Calculated properties

Crystal; Space group; System; Functional; Result
PdPt; C2/m, #12; -; hybrid DFT (HSE06); "density of states within about 0.2 eV of the Fermi level 1.256 states/eV per atom; mean Fermi velocity 3.792 10⁵ m/s"
Nb₅Si; Cmmm, #65; -; DFT (PBEsol); density of states within about 0.2 eV of the Fermi level 0.861 states/eV per atom
TiSn₂Se₆; C2/m, #12; (001)-plane biaxial strain: -2%; MS1; density of states within about 0.2 eV of the Fermi level 0.135 states/eV per atom
BaGeO; R3̄m, #166; using the BaGeF cell parameters; HSE12s; density of states within about 0.2 eV of the Fermi level 0.162 states/eV per atom
MoGaO₄; Cmmm, #65; -; DFT-LDA; density of states within about 0.2 eV of the Fermi level 0.236 states/eV per atom
NbMo₃C₂N₂; P3̄m1, #164; -; DFT-LDA; density of states within about 0.2 eV of the Fermi level 0.276 states/eV per atom
PdNiGe; P4/nmm, #129; +0.5% uniaxial strain parallel to [110]; hybrid DFT (HSE06); "density of states within about 0.2 eV of the Fermi level 0.132 states/eV per atom; energy relative to the unstrained cell 0.224 meV/atom; uniaxial stress, positive in tension 1.093 GPa"
HfCo₂B₂; I4/mmm, #139; -; DFT (r2SCAN); "density of states within about 0.2 eV of the Fermi level 0.330 states/eV per atom; Drude plasma energy (mean over directions) 5.880 eV; Drude plasma energy (in the basal plane) 4.801 eV; Drude plasma energy (along c) 7.590 eV; resistivity times mean free path, ρλ (mean over directions) 9.396 10⁻¹⁶ Ω m²; resistivity times mean free path, ρλ (in the basal plane) 12.85 10⁻¹⁶ Ω m²"
Sc₂RuPt; P4/mmm, #123; -; SOGGA; density of states within about 0.2 eV of the Fermi level 0.251 states/eV per atom
CSi₃; P6̄m2, #187; -; DFT-LDA; density of states within about 0.2 eV of the Fermi level 0.183 states/eV per atom
MoPt2-type VPt2; Immm; +2% biaxial strain in the (001) plane, other dimensions held; hybrid DFT (HSE06); "density of states within about 0.2 eV of the Fermi level 0.519 states/eV per atom; mean Fermi velocity 6.235 10⁵ m/s; energy relative to the unstrained cell 22.34 meV/atom; mean in-plane stress, positive in tension 11.86 GPa"
CaLaTi₂O₆; R32, #155; -; MS-PBEl; density of states within about 0.2 eV of the Fermi level 0.311 states/eV per atom
Zn2PbO4; Cmmm; -; DFT (PBEsol); density of states within about 0.2 eV of the Fermi level 0.118 states/eV per atom
MgNi₂B₂; I4/mmm, #139; -; r2SCAN+rVV10; density of states within about 0.2 eV of the Fermi level 0.510 states/eV per atom
TiPt₃In₂; P4/mmm, #123; using the TiRh₃In₂ cell parameters; DFT (PBEsol); "density of states within about 0.2 eV of the Fermi level 0.581 states/eV per atom; Drude plasma energy (mean over directions) 5.108 eV; Drude plasma energy (in the basal plane) 5.597 eV; Drude plasma energy (along c) 3.953 eV; resistivity times mean free path, ρλ (mean over directions) 10.82 10⁻¹⁶ Ω m²; resistivity times mean free path, ρλ (in the basal plane) 8.999 10⁻¹⁶ Ω m²"
RuCuZnSn; F-43m; -; DFT (r2SCAN); "density of states within about 0.2 eV of the Fermi level 0.489 states/eV per atom; mean Fermi velocity 6.240 10⁵ m/s"